Computed values

Cu2ZnCl4(101) slab (space group I-42m, #121), thickness t = 14.2 Å / SOGGA / calculated band gap 1.48 eV
TlGeI3 (space group Pnma, #62) / GGA-PBEsol / calculated band gap 1.73 eV
NaReF6(001) slab (space group Fm-3m, #225), thickness t = 4.2 Å / DFT-LDA / calculated band gap 0.00 eV
SrHN (space group Cmcm, #63) / HISS / calculated band gap 3.00 eV